alpha-quartz SiO2 in P3221, C on Si's site next to interstitial Na, charge 0, spin 1/2, about C1 symmetry, nucleus: O with 1 C at 1.32 Å and 1 Si at 1.61 Å, 1.32 Å from the atom with the most spin
functional: r2SCAN on HSE06 geometries
remark: in a test radical the isotropic part was over 25% off the all-electron value
isotropic ¹⁷O hyperfine coupling a: -93.2 MHz
axial ¹⁷O hyperfine coupling b (A∥ = a + 2b): -14.6 MHz

theta-aluminum oxide, N–H complex (N_{O}–H_{i}), charge +1, spin 1/2, on the O site with 3 Al at a mean 1.79 Å, about C1 symmetry, nucleus: O with 3 Al at 1.75 to 1.88 Å, 2.84 Å from the atom with the most spin
functional: DD-PBE0 on HSE06 geometries
remark: this charge is never the stable one
isotropic ¹⁷O hyperfine coupling a: -2.52 MHz
axial ¹⁷O hyperfine coupling b (A∥ = a + 2b): -2.27 MHz
quadrupole coupling eQVzz/h of ¹⁷O: 3.01 MHz
net spin on the atom (in its Voronoi cell): 0.011 electrons